formula  space group  system  functional  thermopower at 600 K for a doping level of 1e+18 cm⁻³ [μV K⁻¹]  thermopower at 600 K for a doping level of 1e+19 cm⁻³ [μV K⁻¹]  thermopower at 600 K for a doping level of 1e+20 cm⁻³ [μV K⁻¹]  thermopower at 600 K for a doping level of 1e+21 cm⁻³ [μV K⁻¹]
O₄SiZn₂  I4̄2m, tetragonal  p-type transport  r2SCAN + spin-orbit coupling  742  544  348  169